## Ca1 Fe1 Mn1 P2 (I4̄m2)
r2SCAN+SOC results
spin-only saturation magnetization μ₀M_s: 0.14 T

## In1 Pt1 Sr1 (P6̄2m)
DFT-r2SCAN results
ρλ product along the least favorable axis: 23.5 ×10⁻¹⁶ Ω m²

## Ag3 Ga8 In3 (Immm)
DFT-r2SCAN results
DOS at the Fermi level: 0.33 per eV per atom

## Ir1 O6 Sr2 Zr1 (Fm3̄m)
DFT-r2SCAN results
Re εr at 633 nm wavelength: 4.0
imaginary part of the dielectric constant at a wavelength of 633 nm: 0.06

## Br8 Cs3 Mn2 Tl1 (P3̄m1)
DFT-HSE06 results
calculated smallest direct band-gap energy Eg,dir: 4.55 eV
calculated Eg^SOC: 4.18 eV

## CsBeCrSe3 (Cmcm)
DFT-HSE06 results
calculated smallest direct band-gap energy Eg,dir: 1.74 eV

## Cl1 F1 Ge1 (P1)
r2SCAN+rVV10 results
mean Bader charge on germanium atoms: 1.37 e
mean Bader charge on chlorine atoms: -0.60 e
mean Bader charge on fluorine atoms: -0.76 e

## Br2 Ge2 O1 (C2/m)
r2SCAN+rVV10 results
electron effective mass me* at 16° to [101̄]: 0.30 m_0
me*[010]: 1.9 m_0
electron effective mass me* at 17° to [101]: 2.3 m_0

## K3GaS3 (P21/c)
r2SCAN+rVV10 shifted to the HSE06 gap results
long-wavelength refractive index: 1.92
electronic contribution to the dielectric constant: 3.70
refractive index at 589 nm: 1.99
long-wavelength birefringence: 0.032
optical birefringence at 589 nm: 0.036
Abbe's number: 21

## Cr1 Si2 (I4/mmm)
DFT-r2SCAN results
intensity reflection coefficient at 450 nm: 50 %
intensity reflection coefficient at 550 nm: 45 %
intensity reflection coefficient at 633 nm: 44 %
intensity reflection coefficient at 650 nm: 44 %

## beta-CaP₂O₆
DFT-r2SCAN results
electronic band gap at the r2SCAN level without SOC: 6.37 eV

## Co1 Ge1 U1 (P6₃/mmc)
DFT-r2SCAN results
shear modulus: 51.5 GPa
Young modulus: 133 GPa
transverse contraction ratio: 0.29
volumetric mass density: 11.4 g/cm3
bulk modulus −V(∂P/∂V): 106 GPa
universal anisotropy index A^U: 0.34

## As2 Gd5 I1 O10 (C2/m)
DFT-r2SCAN results
magnetic moment: 0.00 μ_B/atom

## Si2 Y1 Zn4 (Cmmm)
DFT-r2SCAN results
mean Bader charge on yttrium atoms: 1.64 e
mean Bader charge on zinc atoms: 0.03 e
mean Bader charge on silicon atoms: -0.88 e

## Ga1 Ni6 Zr1 (P4/mmm)
DFT-r2SCAN results
elastic stiffness C11: 276 GPa
elastic stiffness C12: 142 GPa
elastic stiffness C13: 167 GPa
elastic stiffness C33: 255 GPa
elastic stiffness C44: 122 GPa
elastic stiffness C66: 99.1 GPa

## Ag2 Cl8 Cs1 Sn1 (P1̄), 119Sn Mössbauer effect
r2SCAN+rVV10 results
isomer shift at Sn nuclei (CaSnO₃ or SnO₂ standard): 0.70 mm/s
ΔEQ(Sn): -0.26 mm/s
Vzz(Sn): 2.77 ×10²¹ V/m²
asymmetry parameter η of the Sn EFG tensor: 0.92

## LiRaYO3 (Cmcm)
DFT-r2SCAN results
electron band mass: 0.53 m_0

## Al1 Au6 Ba2 Mg1 (R3̄m)
DFT-r2SCAN results
Ba 5d PDOS at EF (states/eV/Ba atom): 0.61
Au 5d PDOS at EF (states/eV/Au atom): 0.056
Al 3p PDOS at EF (states/eV/Al atom): 0.40

## Fe1 O6 Sb2 (P4₂/mnm), 121Sb Mössbauer effect
DFT-r2SCAN results
isomer shift (IS) at the Sb site relative to InSb: 7.19 mm/s
quadrupolar coupling constant at the Sb nucleus: -1.40 mm/s
Vzz(Sb): 3.20 ×10²¹ V/m²
asymmetry parameter η of the Sb EFG tensor: 0.96

## Ir1 P1 Ti1 (Pnma)
DFT-r2SCAN results
shear modulus: 110 GPa
Young modulus: 287 GPa
transverse contraction ratio: 0.30
volumetric mass density: 10.8 g/cm3
bulk modulus −V(∂P/∂V): 244 GPa
universal anisotropy index A^U: 0.17

## Al1 La5 Ni2 (I4/mcm)
DFT-r2SCAN results
shortest Ni–Ni bond length: 2.72 Å
first-neighbor distance r(La–Ni): 2.95 Å
first-neighbor distance r(La–Al): 3.38 Å

## Mn(PO4)(OH) (P-1)
r2SCAN+U results
mean atomic volume: 10.0 Å³ per atom

## Al1 Eu1 F5 (Immm)
r2SCAN shifted to the HSE06 gap results
long-wavelength refractive index: 1.43
electronic contribution to the dielectric constant: 2.05
refractive index at 589 nm: 1.44
long-wavelength birefringence: 0.027
optical birefringence at 589 nm: 0.034
Abbe's number: 40

## Br4 Cl3 Nb3 Te1 (P3m1)
r2SCAN+rVV10 results
rate of change of the band gap with pressure: 10.9 meV/GPa
calculated band gap volume deformation potential: -0.21 eV
calculated dE_g^dir/d ln V: -0.21 eV
bulk modulus −V(∂P/∂V): 19.4 GPa